First-principles data

Formula, Space group, Functional, Bulk modulus K [GPa]
Ta10As3Se2, "Cmme, orthorhombic", r²SCAN+rVV10, 99